## gaseous CuCl(thf), name: chloro(tetrahydrofuran)copper
binary-encounter-Bethe (BEB) theory on Hartree-Fock orbitals with an ωB97M-V threshold results
remark: not checked against measurements; its ionization threshold is unsure; Hartree-Fock's electronic state may differ from DFT's
total electron ionization cross section at 10 eV: 0.397 Å²
total electron ionization cross section at 12 eV: 1.13 Å²
total electron ionization cross section at 15 eV: 2.42 Å²
total electron ionization cross section at 20 eV: 5.36 Å²
total electron ionization cross section at 30 eV: 10.3 Å²
total electron ionization cross section at 50 eV: 15.1 Å²

## gaseous RuS3, name: ruthenium trisulfide
binary-encounter-Bethe (BEB) theory on Hartree-Fock orbitals with an ωB97M-V threshold results
remark: not checked against measurements; Hartree-Fock's electronic state may differ from DFT's
total electron ionization cross section at 10 eV: 0.0929 Å²
total electron ionization cross section at 12 eV: 1.03 Å²
total electron ionization cross section at 15 eV: 3.24 Å²
total electron ionization cross section at 20 eV: 6.84 Å²
total electron ionization cross section at 30 eV: 11.2 Å²
total electron ionization cross section at 50 eV: 14.3 Å²

## gaseous SnMeI, name: iodo(methyl)tin
binary-encounter-Bethe (BEB) theory on Hartree-Fock orbitals with an ωB97M-V threshold results
remark: not checked against measurements
total electron ionization cross section at 10 eV: 0.457 Å²
total electron ionization cross section at 12 eV: 2.00 Å²
total electron ionization cross section at 15 eV: 4.21 Å²
total electron ionization cross section at 20 eV: 7.47 Å²
total electron ionization cross section at 30 eV: 11.0 Å²
total electron ionization cross section at 50 eV: 13.0 Å²

## gaseous AuMe(NH3), name: ammine(methyl)gold
binary-encounter-Bethe (BEB) theory on Hartree-Fock orbitals with an ωB97M-V threshold results
remark: not checked against measurements; Hartree-Fock's electronic state may differ from DFT's
total electron ionization cross section at 10 eV: 0.356 Å²
total electron ionization cross section at 12 eV: 0.976 Å²
total electron ionization cross section at 15 eV: 2.59 Å²
total electron ionization cross section at 20 eV: 5.29 Å²
total electron ionization cross section at 30 eV: 9.11 Å²
total electron ionization cross section at 50 eV: 12.2 Å²

## gaseous POI2, name: diiodooxophosphorus
binary-encounter-Bethe (BEB) theory on Hartree-Fock orbitals with an ωB97M-V threshold results
remark: not checked against measurements
total electron ionization cross section at 10 eV: 0.114 Å²
total electron ionization cross section at 12 eV: 0.897 Å²
total electron ionization cross section at 15 eV: 3.12 Å²
total electron ionization cross section at 20 eV: 6.44 Å²
total electron ionization cross section at 30 eV: 10.5 Å²
total electron ionization cross section at 50 eV: 13.3 Å²

## gaseous Ta(NtBu)(NH2)3, name: triamido(tert-butylimido)tantalum
binary-encounter-Bethe (BEB) theory on Hartree-Fock orbitals with an ωB97M-V threshold results
remark: not checked against measurements; Hartree-Fock's electronic state may differ from DFT's
total electron ionization cross section at 10 eV: 0.537 Å²
total electron ionization cross section at 12 eV: 1.57 Å²
total electron ionization cross section at 15 eV: 3.94 Å²
total electron ionization cross section at 20 eV: 9.36 Å²
total electron ionization cross section at 30 eV: 17.2 Å²
total electron ionization cross section at 50 eV: 23.8 Å²

## gaseous SiBr2I2, name: dibromodiiodosilane
binary-encounter-Bethe (BEB) theory on Hartree-Fock orbitals with an ωB97M-V threshold results
remark: not checked against measurements
total electron ionization cross section at 10 eV: 0.0736 Å²
total electron ionization cross section at 12 eV: 1.17 Å²
total electron ionization cross section at 15 eV: 4.61 Å²
total electron ionization cross section at 20 eV: 10.0 Å²
total electron ionization cross section at 30 eV: 16.1 Å²
total electron ionization cross section at 50 eV: 19.9 Å²

## gaseous FeF(CO)3, name: tricarbonylfluoroiron
binary-encounter-Bethe (BEB) theory on Hartree-Fock orbitals with an ωB97M-V threshold results
remark: not checked against measurements; Hartree-Fock's electronic state may differ from DFT's; a ground state's spin is unsure
total electron ionization cross section at 10 eV: 0.168 Å²
total electron ionization cross section at 12 eV: 0.385 Å²
total electron ionization cross section at 15 eV: 0.693 Å²
total electron ionization cross section at 20 eV: 1.87 Å²
total electron ionization cross section at 30 eV: 5.19 Å²
total electron ionization cross section at 50 eV: 8.82 Å²

## gaseous InMe2(dmae), name: (2-dimethylaminoethoxo)dimethylindium
binary-encounter-Bethe (BEB) theory on Hartree-Fock orbitals with an ωB97M-V threshold results
remark: not checked against measurements
total electron ionization cross section at 10 eV: 0.328 Å²
total electron ionization cross section at 12 eV: 1.05 Å²
total electron ionization cross section at 15 eV: 2.75 Å²
total electron ionization cross section at 20 eV: 7.49 Å²
total electron ionization cross section at 30 eV: 14.9 Å²
total electron ionization cross section at 50 eV: 21.6 Å²

## gaseous WF4(NH2), name: amidotetrafluorotungsten
binary-encounter-Bethe (BEB) theory on Hartree-Fock orbitals with an ωB97M-V threshold results
remark: not checked against measurements; Hartree-Fock's electronic state may differ from DFT's
total electron ionization cross section at 10 eV: 0.0460 Å²
total electron ionization cross section at 12 eV: 0.148 Å²
total electron ionization cross section at 15 eV: 0.384 Å²
total electron ionization cross section at 20 eV: 1.27 Å²
total electron ionization cross section at 30 eV: 4.22 Å²
total electron ionization cross section at 50 eV: 7.44 Å²

## gaseous MoBr4, name: molybdenum tetrabromide
binary-encounter-Bethe (BEB) theory on Hartree-Fock orbitals with an ωB97M-V threshold results
remark: not checked against measurements; its ionization threshold is unsure; Hartree-Fock's electronic state may differ from DFT's
total electron ionization cross section at 10 eV: 0.223 Å²
total electron ionization cross section at 12 eV: 0.708 Å²
total electron ionization cross section at 15 eV: 3.35 Å²
total electron ionization cross section at 20 eV: 8.43 Å²
total electron ionization cross section at 30 eV: 14.4 Å²
total electron ionization cross section at 50 eV: 18.6 Å²

## gaseous SiHI, name: iodosilylene
binary-encounter-Bethe (BEB) theory on Hartree-Fock orbitals with an ωB97M-V threshold results
remark: not checked against measurements
total electron ionization cross section at 10 eV: 0.267 Å²
total electron ionization cross section at 12 eV: 1.29 Å²
total electron ionization cross section at 15 eV: 3.24 Å²
total electron ionization cross section at 20 eV: 5.70 Å²
total electron ionization cross section at 30 eV: 8.37 Å²
total electron ionization cross section at 50 eV: 9.64 Å²

## gaseous OMCTS, name: octamethylcyclotetrasiloxane
binary-encounter-Bethe (BEB) theory on Hartree-Fock orbitals with an ωB97M-V threshold results
remark: not checked against measurements
total electron ionization cross section at 10 eV: 0.0349 Å²
total electron ionization cross section at 12 eV: 0.799 Å²
total electron ionization cross section at 15 eV: 2.90 Å²
total electron ionization cross section at 20 eV: 11.4 Å²
total electron ionization cross section at 30 eV: 24.3 Å²
total electron ionization cross section at 50 eV: 35.5 Å²

## gaseous Ti(MeCp)F3, name: trifluoro(methylcyclopentadienyl)titanium
binary-encounter-Bethe (BEB) theory on Hartree-Fock orbitals with an ωB97M-V threshold results
remark: not checked against measurements; Hartree-Fock's electronic state may differ from DFT's
total electron ionization cross section at 10 eV: 0.0551 Å²
total electron ionization cross section at 12 eV: 0.524 Å²
total electron ionization cross section at 15 eV: 1.26 Å²
total electron ionization cross section at 20 eV: 3.97 Å²
total electron ionization cross section at 30 eV: 9.46 Å²
total electron ionization cross section at 50 eV: 14.9 Å²

## gaseous SiH3(CH2Ph), name: (benzyl)silane
binary-encounter-Bethe (BEB) theory on Hartree-Fock orbitals with an ωB97M-V threshold results
remark: not checked against measurements
total electron ionization cross section at 10 eV: 0.423 Å²
total electron ionization cross section at 12 eV: 1.18 Å²
total electron ionization cross section at 15 eV: 3.03 Å²
total electron ionization cross section at 20 eV: 7.13 Å²
total electron ionization cross section at 30 eV: 13.3 Å²
total electron ionization cross section at 50 eV: 18.2 Å²

## gaseous MoSCl3, name: trichlorosulfidomolybdenum
binary-encounter-Bethe (BEB) theory on Hartree-Fock orbitals with an ωB97M-V threshold results
remark: not checked against measurements; Hartree-Fock's electronic state may differ from DFT's
total electron ionization cross section at 10 eV: 0.122 Å²
total electron ionization cross section at 12 eV: 0.316 Å²
total electron ionization cross section at 15 eV: 1.73 Å²
total electron ionization cross section at 20 eV: 5.77 Å²
total electron ionization cross section at 30 eV: 11.0 Å²
total electron ionization cross section at 50 eV: 15.1 Å²

## gaseous Ni(CO)3(PF3), name: tricarbonyl(trifluorophosphine)nickel
binary-encounter-Bethe (BEB) theory on Hartree-Fock orbitals with an ωB97M-V threshold results
remark: not checked against measurements; its ionization threshold is unsure; Hartree-Fock's electronic state may differ from DFT's
total electron ionization cross section at 10 eV: 0.156 Å²
total electron ionization cross section at 12 eV: 0.438 Å²
total electron ionization cross section at 15 eV: 0.936 Å²
total electron ionization cross section at 20 eV: 2.30 Å²
total electron ionization cross section at 30 eV: 6.75 Å²
total electron ionization cross section at 50 eV: 11.9 Å²

## gaseous FeBr(CO), name: bromo(carbonyl)iron
binary-encounter-Bethe (BEB) theory on Hartree-Fock orbitals with an ωB97M-V threshold results
remark: not checked against measurements; Hartree-Fock's electronic state may differ from DFT's
total electron ionization cross section at 10 eV: 0.0925 Å²
total electron ionization cross section at 12 eV: 0.456 Å²
total electron ionization cross section at 15 eV: 1.69 Å²
total electron ionization cross section at 20 eV: 3.69 Å²
total electron ionization cross section at 30 eV: 6.55 Å²
total electron ionization cross section at 50 eV: 8.87 Å²

## gaseous ScH2(NH2), name: amidodihydridoscandium
binary-encounter-Bethe (BEB) theory on Hartree-Fock orbitals with an ωB97M-V threshold results
remark: not checked against measurements; Hartree-Fock's electronic state may differ from DFT's
total electron ionization cross section at 10 eV: 0.0748 Å²
total electron ionization cross section at 12 eV: 0.715 Å²
total electron ionization cross section at 15 eV: 1.98 Å²
total electron ionization cross section at 20 eV: 3.82 Å²
total electron ionization cross section at 30 eV: 5.94 Å²
total electron ionization cross section at 50 eV: 7.32 Å²

## gaseous HfH(NMe2)3, name: tris(dimethylamido)hydridohafnium
binary-encounter-Bethe (BEB) theory on Hartree-Fock orbitals with an ωB97M-V threshold results
remark: not checked against measurements; Hartree-Fock's electronic state may differ from DFT's
total electron ionization cross section at 10 eV: 0.525 Å²
total electron ionization cross section at 12 eV: 1.68 Å²
total electron ionization cross section at 15 eV: 4.10 Å²
total electron ionization cross section at 20 eV: 9.84 Å²
total electron ionization cross section at 30 eV: 18.6 Å²
total electron ionization cross section at 50 eV: 25.9 Å²

## gaseous ZnEt2, name: diethylzinc (DEZ)
binary-encounter-Bethe (BEB) theory on Hartree-Fock orbitals with an ωB97M-V threshold results
remark: not checked against measurements
total electron ionization cross section at 10 eV: 0.241 Å²
total electron ionization cross section at 12 eV: 0.722 Å²
total electron ionization cross section at 15 eV: 2.06 Å²
total electron ionization cross section at 20 eV: 5.24 Å²
total electron ionization cross section at 30 eV: 9.77 Å²
total electron ionization cross section at 50 eV: 13.5 Å²

## gaseous Nb(NtBu)Cl3, name: (tert-butylimido)trichloroniobium
binary-encounter-Bethe (BEB) theory on Hartree-Fock orbitals with an ωB97M-V threshold results
remark: not checked against measurements; Hartree-Fock's electronic state may differ from DFT's
total electron ionization cross section at 10 eV: 0.0185 Å²
total electron ionization cross section at 12 eV: 0.507 Å²
total electron ionization cross section at 15 eV: 2.35 Å²
total electron ionization cross section at 20 eV: 8.11 Å²
total electron ionization cross section at 30 eV: 16.2 Å²
total electron ionization cross section at 50 eV: 23.1 Å²

## gaseous CoH(CO)2, name: dicarbonylhydridocobalt
binary-encounter-Bethe (BEB) theory on Hartree-Fock orbitals with an ωB97M-V threshold results
remark: not checked against measurements; its ionization threshold is unsure; Hartree-Fock's electronic state may differ from DFT's
total electron ionization cross section at 10 eV: 0.108 Å²
total electron ionization cross section at 12 eV: 0.445 Å²
total electron ionization cross section at 15 eV: 1.02 Å²
total electron ionization cross section at 20 eV: 2.17 Å²
total electron ionization cross section at 30 eV: 4.62 Å²
total electron ionization cross section at 50 eV: 7.03 Å²

## gaseous Mo(NtBu)F2, name: (tert-butylimido)difluoromolybdenum
binary-encounter-Bethe (BEB) theory on Hartree-Fock orbitals with an ωB97M-V threshold results
remark: not checked against measurements; Hartree-Fock's electronic state may differ from DFT's
total electron ionization cross section at 10 eV: 0.127 Å²
total electron ionization cross section at 12 eV: 0.353 Å²
total electron ionization cross section at 15 eV: 1.22 Å²
total electron ionization cross section at 20 eV: 4.43 Å²
total electron ionization cross section at 30 eV: 10.1 Å²
total electron ionization cross section at 50 eV: 15.3 Å²

## gaseous Si(vinyl)2, name: divinylsilicon
binary-encounter-Bethe (BEB) theory on Hartree-Fock orbitals with an ωB97M-V threshold results
remark: not checked against measurements
total electron ionization cross section at 10 eV: 0.576 Å²
total electron ionization cross section at 12 eV: 1.57 Å²
total electron ionization cross section at 15 eV: 3.34 Å²
total electron ionization cross section at 20 eV: 6.22 Å²
total electron ionization cross section at 30 eV: 10.2 Å²
total electron ionization cross section at 50 eV: 13.2 Å²

## gaseous GeH(OMe)2, name: hydridodimethoxogermanium
binary-encounter-Bethe (BEB) theory on Hartree-Fock orbitals with an ωB97M-V threshold results
remark: not checked against measurements
total electron ionization cross section at 10 eV: 0.214 Å²
total electron ionization cross section at 12 eV: 0.444 Å²
total electron ionization cross section at 15 eV: 1.37 Å²
total electron ionization cross section at 20 eV: 3.64 Å²
total electron ionization cross section at 30 eV: 7.47 Å²
total electron ionization cross section at 50 eV: 10.9 Å²

## gaseous ZnMe2(NH3), name: amminedimethylzinc
binary-encounter-Bethe (BEB) theory on Hartree-Fock orbitals with an ωB97M-V threshold results
remark: not checked against measurements
total electron ionization cross section at 10 eV: 0.252 Å²
total electron ionization cross section at 12 eV: 0.806 Å²
total electron ionization cross section at 15 eV: 2.05 Å²
total electron ionization cross section at 20 eV: 4.61 Å²
total electron ionization cross section at 30 eV: 8.44 Å²
total electron ionization cross section at 50 eV: 11.6 Å²

## gaseous [LiI]2, name: lithium iodide dimer
binary-encounter-Bethe (BEB) theory on Hartree-Fock orbitals with an ωB97M-V threshold results
remark: not checked against measurements
total electron ionization cross section at 10 eV: 0.244 Å²
total electron ionization cross section at 12 eV: 2.47 Å²
total electron ionization cross section at 15 eV: 5.80 Å²
total electron ionization cross section at 20 eV: 9.57 Å²
total electron ionization cross section at 30 eV: 13.2 Å²
total electron ionization cross section at 50 eV: 14.7 Å²

## gaseous GeFBr2, name: dibromofluorogermyl radical
binary-encounter-Bethe (BEB) theory on Hartree-Fock orbitals with an ωB97M-V threshold results
remark: not checked against measurements
total electron ionization cross section at 10 eV: 0.0324 Å²
total electron ionization cross section at 12 eV: 0.246 Å²
total electron ionization cross section at 15 eV: 1.76 Å²
total electron ionization cross section at 20 eV: 4.43 Å²
total electron ionization cross section at 30 eV: 7.95 Å²
total electron ionization cross section at 50 eV: 10.6 Å²

## gaseous MeNHNH2, name: methylhydrazine
binary-encounter-Bethe (BEB) theory on Hartree-Fock orbitals with an ωB97M-V threshold results
remark: not checked against measurements
total electron ionization cross section at 10 eV: 0.0747 Å²
total electron ionization cross section at 12 eV: 0.401 Å²
total electron ionization cross section at 15 eV: 1.02 Å²
total electron ionization cross section at 20 eV: 2.48 Å²
total electron ionization cross section at 30 eV: 4.92 Å²
total electron ionization cross section at 50 eV: 7.14 Å²

## gaseous InFCl, name: chlorofluoroindium
binary-encounter-Bethe (BEB) theory on Hartree-Fock orbitals with an ωB97M-V threshold results
remark: not checked against measurements
total electron ionization cross section at 10 eV: 0.0376 Å²
total electron ionization cross section at 12 eV: 0.210 Å²
total electron ionization cross section at 15 eV: 0.951 Å²
total electron ionization cross section at 20 eV: 2.60 Å²
total electron ionization cross section at 30 eV: 4.80 Å²
total electron ionization cross section at 50 eV: 6.94 Å²

## gaseous GaH(OEt), name: ethoxohydridogallium
binary-encounter-Bethe (BEB) theory on Hartree-Fock orbitals with an ωB97M-V threshold results
remark: not checked against measurements
total electron ionization cross section at 10 eV: 0.263 Å²
total electron ionization cross section at 12 eV: 0.554 Å²
total electron ionization cross section at 15 eV: 1.45 Å²
total electron ionization cross section at 20 eV: 3.57 Å²
total electron ionization cross section at 30 eV: 6.72 Å²
total electron ionization cross section at 50 eV: 9.47 Å²